InAl3P2As2 (space group Cm) was studied in PET-MAD-S 1.6 (machine-learned potential), where its V/N equals 22.9 Å3/atom.
Within HSE06, a neutral platinum self-interstitial (Pt_i) in SrScPt2Zn (space group I-4m2) (25-atom cell, from the pure elements) (remark: doubtful: it includes the strain energy of another functional's geometry) is found to have a defect formation energy of 0.91 eV.